Simulation summary

Task: estimate the r2SCAN on HSE06 geometries result for a Sr-for-Zr substitution neighboring a N-for-O substitution (Sr_Zr–N_O) in monoclinic ZrO₂ (charge +2, spin 1/2, on the O site with 3 Zr at a mean 2.09 Å, about C1 symmetry, nucleus: O with 1 N at 1.34 Å and 3 Zr at 2.29 to 2.61 Å, 1.34 Å from the atom with the most spin).
Answer: e²qQ/h for ¹⁷O -11.3 MHz and Voronoi atomic spin population ρ 0.177 electrons

Q: What does ωB97M-V/C-PCM//B3LYP-D4 give for Mo-N cleavage by F⁻(aq) in MoO₂(OH)-NHMoO₂OH (oxidized Mo nitride surface, cluster model) (with 3 extra explicit water molecules and 1 M etchant, route where the new group first attaches to the metal) (remark: this method missed its lab check; the change with temperature is unreliable; the metal has fewer neighbors than in many solids, so may react far more easily than its film; the metal may hold too few waters; ωB97M-V's barriers on metals are below measured ones; forms with a further bridge, which can be much lower, were left out)?
A: The base-10 logarithm of the per-bond Eyring rate in s⁻¹ at 80 °C and an etchant concentration of 1 mol L⁻¹ is 7.6.

Task: estimate the HSE06 on r2SCAN geometries result for an O atom (bonded to 1 Ga and 2 Zn; 3.29 Å from the defect) at interstitial H (charge -1; as a hydroxyl; nearest metals Zn at 2.2 Å, Ga at 2.5 Å, Zn at 2.5 Å, Zn at 2.7 Å and Ga at 3.0 Å) in amorphous gallium-zinc oxide (1:1 Ga:Zn) (remark: such values missed their lab check; a learned potential made the glass; metals trap two of the electrons).
Answer: C_Q (e²qQ/h) of ¹⁷O 5.56 MHz

Task: estimate the transition-state theory on rev-vdW-DF2//r2SCAN+rVV10 result for the reaction ZnEt2 → ZnEt* + Et* (dissociative adsorption) on bare monoclinic HfO2(-111) (1.31 nm² cell) (remark: r2SCAN+rVV10 missed its lab check on barriers; a higher saddle may lie on the way; a lower path may exist).
Answer: log10 k for the surface reaction of the adsorbed reactant (k in s⁻¹, 100 °C) 3.7, log10 k for the surface reaction of the adsorbed reactant (k in s⁻¹, 200 °C) 5.5, log10 k for the surface reaction of the adsorbed reactant (k in s⁻¹, 300 °C) 6.7 and log10 k for the surface reaction of the adsorbed reactant (k in s⁻¹, 400 °C) 7.6

Q: What does RPBE+D4 give for Ti at the coincidence interface of Cu(111) with two sheets of 2H-MoS2 (one solute atom per 1.04 nm², with MoS₂ strained -0.2% and -0.2% to fit a 19:12 surface-cell match at 6.6° rotation) (remark: not checked against measurements; an idealized interface, with no sites tried inside the MoS2)?
A: The segregation energy at the most stable site, relative to a substitutional site in bulk Cu (negative = favorable segregation) is -0.96 eV.

Q: What does DD-PBE0 on HSE06 geometries give for In on Zn's site next to N on O's site in wurtzite ZnO (P63mc) (charge +1, spin 1/2, about C1 symmetry, nucleus: In with 3 O at 2.05 to 2.07 Å and 1 N at 2.07 Å, part of the defect, 2.07 Å from the atom with the most spin) (remark: the isotropic part lacks core polarization)?
A: The ¹¹⁵In isotropic hyperfine constant is -216 MHz and the axial component of the ¹¹⁵In hyperfine tensor, (A∥ − a_iso)/2 is 3.82 MHz.

Task: estimate the rev-vdW-DF2 result for SiHF3 adsorbed on Rh(100) (remark: this method missed its lab check on binding energies; some starts fell apart, so it may be short-lived).
Answer: free energy of adsorption with harmonic vibrational contributions at 200 °C and 10 Pa 0.88 eV, free energy of adsorption with harmonic vibrational contributions at 300 °C and 10 Pa 1.10 eV and free energy of adsorption with harmonic vibrational contributions at 400 °C and 10 Pa 1.31 eV

Task: estimate the r2SCAN on HSE06 geometries result for Mg on Hf's site next to W on Hf's site in HfZrO4 (Pc) (polar orthorhombic phase, Hf and Zr in alternate (001) planes, charge -2, spin 1, about C1 symmetry, nucleus: W with 7 O at 2.02 to 2.29 Å, part of the defect and with the most spin).
Answer: Voronoi atomic spin population ρ 1.470 electrons

Q: What does r2SCAN give for a Ge-for-Cd substitution (Ge_Cd) in zinc-blende CdTe (#216) (spin state with total moment 0 μB for defect charge +2 and 1 μB for defect charge +1)?
A: The mass-weighted structural difference ΔQ = (Σ mi ΔR_i²)^½ between charge states +2 and +1 is 3.91 amu^½ Å and the maximum displacement of any atom between the q = +2 and q = +1 geometries is 0.13 Å.

Q: What does ωB97M-V//ωB97X-D3(BJ) give for the gas-phase abstraction by NH₂ from the cobalt complex Co(tmeda)Cl₂, yielding Co(CH₃N(CH₂)CH₂CH₂N(CH₃)CH₃)Cl₂ and NH₃ (tmeda: tetramethylethylenediamine)?
A: The Eckart tunnelling correction κ for the highest-energy TS at 100 °C is 25, the Eckart tunnelling correction κ for the highest-energy TS at 200 °C is 5.6, the Eckart tunnelling correction κ for the highest-energy TS at 300 °C is 3 and the Eckart tunnelling correction κ for the highest-energy TS at 400 °C is 2.2.

Q: What does LDA give for Hf₀.₅Zr₀.₅O₂ + 6.25 at.% Sc + 3.12 at.% W (cation basis), orthorhombic Pbca, antipolar (zero pressure, one Zr₁₅Hf₁₄Sc₂WO₆₄ SQS) (remark: not checked against measurements)?
A: The short lattice constant of the pseudocubic cell is 4.958 Å, the intermediate axis length of the pseudocubic unit cell is 5.009 Å and the largest pseudocubic lattice parameter is 5.184 Å.

Task: estimate the r2SCAN+rVV10//rev-vdW-DF2 result for CH₃OH(ads) → CH₃O(ads) + H(ads) on chd-precovered (1.9 nm⁻²) Ru(0001) (1.59 nm² cell, chd: 1,3-cyclohexadiene) (remark: the same calculation in rev-vdW-DF2 missed its lab check on clean surfaces' barriers; the clean surface's cell may differ in width).
Answer: change in apparent activation energy relative to the clean surface, both measured from the gas phase 0.02 eV

Q: What does r2SCAN with half a core hole give for an O atom (of a hydroxyl; neighbours Zn at 1.95 Å (which has 4 O), Zn at 2.00 Å (4 O); H at 0.983 Å; 0.98 Å from the defect) at interstitial H (charge +1; as a hydroxyl; nearest metals Zn at 2.4 Å, Zn at 2.6 Å, Zn at 3.1 Å, Ga at 3.1 Å and Zn at 3.1 Å) in amorphous Ga-Zn oxide (Ga:Zn = 1:5) (1 eV broadening, energy scale calibrated to ZnO's measured peak) (remark: such values missed their lab check; a learned potential made the glass)?
A: The O K-edge absorption threshold (taken at a cross-section of 0.25 Mb) is 533.32 eV, the centroid energy of the O K-edge absorption spectrum between 528 and 548 eV is 539.89 eV, the oxygen K-edge absorption peak energy (1st of 2 peaks) is 536.9 eV and the O K-edge NEXAFS peak energy (2nd peak out of 2) is 539.4 eV.

Q: What does r2SCAN give for an In atom (bonded to 5 O; 3.95 Å from the defect) at an O vacancy holding two H (charge +2; as one H on metal and a hydroxyl; the missing O was bonded to 2 In and 2 Zn; nearest metals In at 2.1 Å, Zn at 2.1 Å, Zn at 2.4 Å, In at 2.8 Å and Zn at 3.0 Å) in amorphous In-Zn oxide (In:Zn = 1:2) (remark: not checked against measurements; a learned potential made the glass; without the cell's charged background, about 0.2 eV higher per unit of positive charge; with the core hole its sign may differ)?
A: The ΔEB(In 1s, initial state) with respect to the pristine-film In average is -0.28 eV and the change in the atom's initial-state In 1s binding energy on introducing the defect is -0.01 eV.

Q: What does HSE06-D3(BJ)//r2SCAN+rVV10 with a ωB97M-V cluster correction give for the reaction N-H* + Sn(iPr)(NMe2)3 → N-Sn(iPr)(NMe2)2* + HNMe2 (first ligand exchange) on β-Si₃N₄(0001) surface with 6.0 NH₂/nm² and 6.0 NH/nm² (lateral cell size 1.50 nm²) (remark: not checked against measurements; includes a rearrangement after desorption)?
A: The ΔE for desorption of the volatile product is -0.52 eV.

Task: estimate the ωB97M-V/SMD//B3LYP-D4 result for the third TS of the Si-N hydrolysis of Si(NH₂)₂(OH)-NHSiH₃ (Si3N4 cluster model) in water (2 further explicit waters, in pure water, associative path; at this point: H transfer).
Answer: Wiberg index of the scissile Si–N bond to the leaving group 0.39, partial charge on the central Si from IAO population analysis 1.77 e and IAO charge on the leaving N -0.93 e

Q: What does ωB97M-V//ωB97X-D3(BJ) give for gaseous Co(CO)2(NO)(thf) (name: dicarbonyl(nitrosyl)(tetrahydrofuran)cobalt) (remark: spin-contaminated)?
A: The positive-ion energy change on relaxing from the neutral's geometry is -0.70 eV.

Task: estimate the DD-PBE0 on HSE06 geometries result for Mn on Ga's site next to interstitial Li in wurtzite GaN (P63mc) (charge 0, spin 5/2, about Cs symmetry, nucleus: Ga with 4 N at 1.90 to 1.96 Å, 3.09 Å from the atom with the most spin, mean of 2 alike) (remark: the isotropic part lacks core polarization).
Answer: isotropic hyperfine parameter a(⁶⁹Ga) 11.1 MHz and b(⁶⁹Ga) (axial hf term, A∥ = a + 2b) 0.74 MHz

Q: What does r2SCAN+rVV10//rev-vdW-DF2 give for H elimination from adsorbed SiHF₂ to adsorbed SiF₂ on Si-terminated ZrSi₂(021) (lattice axes c < a < b) (remark: the same calculation in rev-vdW-DF2 missed its lab check)?
A: The transition-state energy relative to the adsorbed reactant is 0.62 eV.

Q: What does HSE06 ΔSCF on r2SCAN geometries give for an O atom (neighbours Ga at 1.82 Å (which has 4 O), Zn at 2.01 Å (4 O), In at 2.28 Å (5 O), In at 2.46 Å (6 O); 3.28 Å from the defect) at an O vacancy (charge +2; the missing O was bonded to 3 In; nearest metals In at 2.3 Å, In at 2.4 Å, In at 2.5 Å, Zn at 3.2 Å and In at 3.4 Å) in amorphous In-Ga-Zn-O (In:Ga:Zn = 2:1:2) (remark: not checked against measurements; a learned potential made the glass; includes a lasting rearrangement of the glass; without the cell's charged background, about 0.2 eV higher per unit of positive charge)?
A: The O 1s chemical shift in binding energy, referenced to the average of all O sites in the defect-free film is 0.38 eV.

Q: What does r2SCAN give for layered hexagonal (held flat) Al0.75Sc0.25N with C on 4.17% of the anion sites and O on 4.17% of the anion sites (zero pressure, one Al₃₆Sc₁₂C₂N₄₄O₂ SQS) (remark: not checked against measurements)?
A: The lattice constant a is 3.388 Å and the unit-cell dimension along the c axis is 4.307 Å.

Q: What does LAK on r2SCAN geometries give for an O atom (bonded to 3 Ga; 2.89 Å from the defect) at an O vacancy holding one H (charge -1; as H on metal; the missing O was bonded to 3 Ga and 1 Zn; nearest metals Ga at 1.6 Å, Ga at 1.7 Å, Ga at 2.3 Å, Zn at 2.6 Å and Ga at 3.4 Å) in amorphous gallium-zinc oxide (5:1 Ga:Zn) (remark: such values missed their lab check; a learned potential made the glass; metals trap two of the electrons)?
A: The C_Q (e²qQ/h) of ¹⁷O is 3.79 MHz.

Q: What does r2SCAN+rVV10//rev-vdW-DF2 give for NO(ads) on HfSi(210) (Si-term., b < c < a) (remark: the same calculation in rev-vdW-DF2 missed its lab check on binding energies)?
A: The free energy of adsorption with harmonic vibrational contributions at 200 °C and 10 Pa is -2.12 eV, the free energy of adsorption with harmonic vibrational contributions at 300 °C and 10 Pa is -1.85 eV and the free energy of adsorption with harmonic vibrational contributions at 400 °C and 10 Pa is -1.60 eV.

Task: estimate the PBE0-D3(BJ)/SMD//B3LYP-D4 result for the aqueous reaction H2O2 + In(OH)2(OInF2(H2O))(H2O) → InF2(OOH)(H2O) + In(OH)3(H2O) (undissociated molecules at 1 mol/L in pure water, no explicit solvent) (remark: checked against only a few measurements).
Answer: ΔG_rxn at 25 °C 57.9 kJ mol⁻¹